{"formula": "SnPtS2Se2", "sg": "P2/m", "xc": "PBE+D3(BJ)", "lowest optical phonon frequency at Γ (imaginary shown as negative) [cm⁻¹]": 92.62}
{"formula": "Mg2SnSiO6", "sg": "Cm", "xc": "MACE-MPA-0+D3(BJ) (machine-learned potential)", "volume per atom [Å³ per atom]": 10.7}
{"formula": "ZrO2", "sg": "P42/nmc", "case": "at 6 GPa", "xc": "r2SCAN", "lowest optical phonon frequency at Γ (imaginary shown as negative) [cm⁻¹]": 138.2, "orientationally averaged electronic relative permittivity ε_r,∞": 5.106, "n_avg (long-wavelength limit, mean over directions)": 2.260, "n_e − n_o": -0.108, "experimental value": "ZrO2 (baddeleyite, P21/c) at ambient pressure: size of the birefringence 0.07 (single crystal, at 589 nm); ZrO2 (tetragonal, P42/nmc): refractive index 2.05 (film, visible region, approximate); ZrO2 (tetragonal, P42/nmc) at ambient pressure: electronic permittivity 4.9 (orientation average)"}
{"formula": "Ge3Hf3N8", "sg": "P-6", "case": "under biaxial strain of -2% in the (0001) plane", "xc": "PBEsol", "total energy per atom referenced to zero strain [meV per atom]": 8.757, "mean in-plane stress σ_∥ (positive = tensile) [GPa]": -4.415}